Calculated properties

## Ti2Ni-type Mg2Pd, Mg 2p photoelectron line, reference: magnesium, in space group 194
r²SCAN results
binding energy below the Fermi energy: 49.12 eV
core-level shift (CLS): -0.38 eV
initial-state contribution to the binding energy shift: -0.68 eV
screening correction to the initial-state core-level shift: 0.29 eV

## δ-tantalum(III) nitride in Fm-3m, No. 225, Ta 4f photoelectron line, reference: tantalum, in space group 229
r²SCAN results
binding energy below the Fermi energy: 23.94 eV
core-level shift (CLS): 2.34 eV
initial-state contribution to the binding energy shift: 2.55 eV
screening correction to the initial-state core-level shift: -0.21 eV

## tetragonal pentatantalum trisilicide, Si 2p3/2 photoelectron line
HSE results
binding energy below the Fermi energy: 98.96 eV

## YAuSi in P63/mmc, Au 4f core level, reference: gold, in space group 225
r²SCAN results
binding energy below the Fermi energy: 85.29 eV
core-level shift (CLS): 1.29 eV
initial-state contribution to the binding energy shift: 1.33 eV
screening correction to the initial-state core-level shift: -0.04 eV

## Hf5ZrRu4 in P4/mmm, No. 123, Hf 4f photoelectron line, reference: hafnium, in space group 194
r²SCAN results
binding energy below the Fermi energy: 14.32 eV
core-level shift (CLS): 0.12 eV
initial-state contribution to the binding energy shift: -0.13 eV
screening correction to the initial-state core-level shift: 0.25 eV

## Cu3AsS4 in I-42m, Cu 2p core level, reference: copper, in space group 225
r²SCAN results
binding energy below the Fermi energy: 932.62 eV
core-level shift (CLS): -0.08 eV
initial-state contribution to the binding energy shift: -0.69 eV
screening correction to the initial-state core-level shift: 0.62 eV

## full-Heusler Co2MnSi, Co 2p photoelectron line, reference: CoTe2, in space group 164
r²SCAN results
binding energy below the Fermi energy: 778.41 eV
core-level shift (CLS): 0.35 eV
initial-state contribution to the binding energy shift: 0.32 eV
screening correction to the initial-state core-level shift: 0.03 eV

## YCrB4 in Pbam, No. 55, Y 3d photoelectron line, reference: yttrium, in space group 194
r²SCAN results
binding energy below the Fermi energy: 155.31 eV
core-level shift (CLS): -0.49 eV
initial-state contribution to the binding energy shift: -1.30 eV
screening correction to the initial-state core-level shift: 0.81 eV

## Sc6Pd5Al in Cmmm, Al 2p3/2 core level
HSE results
binding energy below the Fermi energy: 71.99 eV

## Ta8CN7 in Fm-3m, No. 225, C 1s photoelectron line
HSE results
binding energy below the Fermi energy: 283.50 eV

## ZrTi7N8 in Fm-3m, Zr 3d core level, reference: zirconium, in space group 194
r²SCAN results
binding energy below the Fermi energy: 179.41 eV
core-level shift (CLS): 0.61 eV
initial-state contribution to the binding energy shift: 0.15 eV
screening correction to the initial-state core-level shift: 0.46 eV

## SrRuO3 in I4/mcm, O 1s core level, reference: IrO2, in space group 136
r²SCAN results
binding energy below the Fermi energy: 529.31 eV
core-level shift (CLS): -0.69 eV
initial-state contribution to the binding energy shift: -0.99 eV
screening correction to the initial-state core-level shift: 0.30 eV